AuCa2Rh3 (R-3m, no. 166) was studied in r²SCAN, where its field gradient Vzz (Au) equals -32.7 ×10²¹ V/m², its field gradient's asymmetry (Au) equals 0.00, its quadrupole coupling size (Au) equals 432 MHz and its highest NQR line (Au) equals 216 MHz.
Within HSE06, V_{O} in Ca4NiO6 (R-3c, no. 167) (remark: further charges may be stable) is found to have a transition level above valence band (+1/0) of 1.28 eV and a transition level below conduction band (+1/0) of 1.76 eV.